{"compound": "Ta2AlC", "space_group": "P63/mmc", "system": "Re migration by the interstitial mechanism", "method": "DFT-r2SCAN", "magnetic moment of the rhenium atom in the minimum-energy configuration [μ_B]": 0, "ΔV_rel (ground state) [Å³]": 13.7, "shortest Re-Al distance in the lowest-energy state [Å]": 2.36, "shortest Re-Ta distance in the lowest-energy state [Å]": 2.65}